When Ga2Ru in Fddd is calculated with HSE06, the computed VBM–CBM gap is 0.6 eV. In the lab, it shows an optical gap of 0.85 eV (300 K, direct).
When the (011) surface of Ca3Au4Ga4 in Immm is calculated with r2SCAN (remark: on (011), O next to Ca, H to Ca and Ga), the EFS(H2O dissociation, adjacent fragments, r²SCAN) is -1.87 eV.
When the (101) facet of Ga6Y in P4/nbm is calculated with r2SCAN, the electron work function is 4.0 eV.
When the (110) surface of Nb6IrGa in Pm-3 is calculated with r2SCAN, the specific surface energy is 2.7 J/m2.
We ran DD-r²SCANH with spin-orbit coupling on Al2O5Sr2 in Ima2 and found that its Eg^dir − Eg (DD-r2SCANH) is 0.00 eV.
We ran HSE06 on CdHg2Te3 in Imm2 and found that its computed direct gap Eg^dir is 0.47 eV and its computed E_gap with SO coupling is 0.17 eV.
We ran r2SCAN on Te4Ti in P4/mcc and found that its volumetric mass density is 6.14 g/cm³, its decomposition energy ΔEd (compound minus competing phases) is 33 meV/atom, its cohesive energy (E_coh) is 3.22 eV/atom and its Fermi-level density of states is 0.28 per eV per atom.
We ran r²SCAN+rVV10 on TeSO4 in Cc and found that its modulus of elasticity in shear is 22 GPa and its Young's modulus of elasticity is 54 GPa.
When the (111) facet of CGa2Ta4 in Pbam is calculated with r2SCAN, the electron work function is 4.0 eV.
When B1 NZr is calculated with the RPA on formation and cohesion (on r²SCAN's orbitals), the cohesive energy E_coh from ACFDT-RPA is 7.20 eV/atom. Experimentally, NZr (Fm-3m) has a cohesive energy of 7.52 eV per atom (NaCl type).
When Mn5O8V in C2/m is calculated with r²SCAN+U, the free energy of adsorption ΔG_ads of OH is 0.28 eV.
When CeCuGe2 in Cmcm is calculated with r2SCAN, the mean atomic volume is 20 Å3/atom.
When the (100) facet of AlBaGaTe4 in P4/nbm is calculated with r2SCAN (remark: on (100), nearest to Al), the kinetic barrier to dissociative adsorption of H2 gas with the r2SCAN meta-GGA is 1.423 eV.
When GdRhIn2 in Cmcm is calculated with r2SCAN, the highest magnetic moment on any atom is 7.11 Bohr magnetons, the μ0M is 0.99 T, the spin polarization ratio at the Fermi energy (absolute value) is 15 % and the magnetic energy difference ΔE = E_other − EFM (lowest-energy other order) is 13 meV per magnetic atom.
When Y6Ni2Pt in Immm is calculated with r2SCAN, the volumetric mass density is 6.52 g/cm³, the decomposition energy ΔEd (compound minus competing phases) is 35 meV/atom, the cohesive energy (E_coh) is 4.88 eV/atom and the Fermi-level density of states is 0.73 per eV per atom.
We ran r2SCAN on C2La2Se in C2/c and found that its modulus of elasticity in shear is 32 GPa and its Young's modulus of elasticity is 83 GPa.